Simulation summary

Sr$_2$SnS$_3$ (C2/c), (001) surface plane, 15.9 Å film / SG4 / electron affinity (EA): 1.58 eV
CuSn2GaO4 (C2/m), (100) surface, 11.3 Å film / HISS / electron affinity (EA): 3.02 eV
SrAuP (P6$_3$/mmc), (11$\bar{2}$0) surface plane, 4.3 Å film / HSE06 / electron affinity (EA): 2.49 eV
Hf2VS3Se3 (Cm), sheet, 1 layer / HSE06+D3(BJ) (remark: doubtful) / electron affinity (EA): 5.63 eV
Ca$_2$MnI$_6$, neutral iodine vacancy in a sheet, 36-atom cell / r2SCAN+rVV10 / electron affinity (EA): 3.22 eV
Sn$_3$Se$_2$S$_4$ (P$\bar{1}$), sheet, 2 layers / r2SCAN+D3(BJ) / electron affinity (EA): 5.18 eV
Mg$_2$Cd$_3$S$_3$Se$_2$ (Imm2), (100) surface plane, 8.3 Å film / HSE06 / electron affinity (EA): 3.69 eV
MgPb$_2$S$_2$Se (P3m1), (11$\bar{2}$0) surface plane, 4.1 Å film / WC / electron affinity (EA): 2.94 eV
TiSiO4 (P-421m), (001) surface, 11.4 Å film / PBEsol / electron affinity (EA): 3.47 eV
PbClBr (Pnma), (110) surface plane, 5.9 Å film / HSE06 / electron affinity (EA): 2.99 eV
MgZnS$_2$ (P3m1), (11$\bar{2}$0) surface plane, 3.9 Å film / r2SCAN / electron affinity (EA): 2.85 eV
Sr$_2$SeBr$_2$, tellurium replacing bromine in a sheet, 1 in 14 / TASK / electron affinity (EA): 5.33 eV
PtGeS (Pca21), (100) surface, 8.8 Å film / MVS / electron affinity (EA): 4.70 eV
Ag2S3 (Fdd2), (100) surface, 12.0 Å film / HISS / electron affinity (EA): 4.08 eV
SrScSb (P4/nmm), (100) surface plane, 9.0 Å film / MGGAC / electron affinity (EA): 3.39 eV
KNaCu$_2$Te$_2$ (P$\bar{3}$m1), (11$\bar{2}$0) surface plane, 6.6 Å film / PBEsol / electron affinity (EA): 2.78 eV